r2SCAN+rVV10 predicts that C28H20Cl8N4O10 in P-1 has a volume of 11.6 A^3/atom.

DFT-r2SCAN predicts that Cu2PdTe2Se in C2/m has an imaginary part of the interband dielectric function at 3 eV of 4.1 and an imaginary part of the interband dielectric function at 5 eV of 6.5.